| formula | method | remark | E(substitutional C) − E(most stable C state there) [eV] | energy of C in the interstitial position above its ground-state configuration there [eV] |
|---|---|---|---|---|
| migration of C atoms through the bulk iridium lattice | PBEsol | the same calculation in r2SCAN missed its lab check | 0.84 | 0.00 |